formula  space group  theory  remark  formation energy [eV atom⁻¹]
Ni2PtPd  P4/mmm  RPA@PBEsol  doubtful: it includes the strain energy of another functional's geometry  -0.09